First-principles data

HSE06 on r2SCAN geometries gives an In atom (neighbours O at 2.02, 2.04, 2.12 and 2.13 Å; nearest metal Ga at 3.17 Å; 2.48 Å from the defect) at an O vacancy (charge +2; the missing O was bonded to 1 In, 2 Ga and 1 Zn; nearest metals Ga at 1.9 Å, Ga at 2.0 Å, Zn at 2.1 Å, In at 2.5 Å and Zn at 3.7 Å) in low-density a-InGaZnO4 (ρ = 5.24 g/cm³) (remark: such values missed their lab check, which had only other elements; a learned potential made the glass; includes a lasting rearrangement of the glass) a ¹¹⁵In nuclear quadrupole coupling constant (C_Q) of -347 MHz and an asymmetry parameter η of the electric field gradient tensor of 0.26.
binary-encounter-Bethe (BEB) theory on Hartree-Fock orbitals with an ωB97M-V threshold gives gaseous MoCp2(NH2) (name: amidobis(cyclopentadienyl)molybdenum) (remark: not checked against measurements; Hartree-Fock's electronic state may differ from DFT's) a maximum total EI cross section of 30.4 Å² and an E(σ_max) for electron-impact ionization of 72 eV.
PBEsol on r2SCAN geometries gives the model's 7 Hf atoms bonded to eight O in the amorphous HfO2 in a stack of TiN(001)–amorphous HfO2–TiN(001) junction with O added at an areal density of 5.2 nm⁻² (remark: atoms' shifts narrowly missed their lab check; one small model of the interface; the stack has a lower, rebuilt form; the shift's zero is unsure by a few tenths of an eV; the frozen core made Hf's shifts 21% too large in test molecules) a mean hafnium 4f core-level binding-energy shift (initial state) from the average over the amorphous HfO2 region 3 to 5.5 Å from the metal of -0.02 eV, a lowest initial-state Hf 4f chemical shift referenced to the mean peak position in amorphous HfO2 between 3 and 5.5 Å from the metal of -0.53 eV and a max. initial-state Hf 4f BE shift vs. the mean BE in a-HfO2, 3–5.5 Å from the metal of 0.76 eV.
transition-state theory on r2SCAN+rVV10 gives the reaction Hf(NMe2)4 → Hf(NMe2)3* + NMe2* (Hf(NMe2)4 = tetrakis(dimethylamido)hafnium) at a full inhibitor layer of butyl(dimethylamino)dimethylsilane (bound by SiMe2(nBu)(NMe2) → SiC8H20N* + ½ H2; 2.0 per nm²), less one molecule per cell, on pristine W(110) (1.48 nm² cell, gas at 10 Pa) (remark: not checked against measurements; from a constrained structure, not a true saddle; the product can fall back, so it assumes a further step that takes 1 s; the top may be a constrained point on the way into the layer; with estimated vibrations) a log10 of the net turnover frequency in s⁻¹ at 150 °C, neglecting competing reactions of 0.5, a log10 of the net turnover frequency in s⁻¹ at 250 °C, neglecting competing reactions of -2.7 and a log10 of the net turnover frequency in s⁻¹ at 350 °C, neglecting competing reactions of -5.4.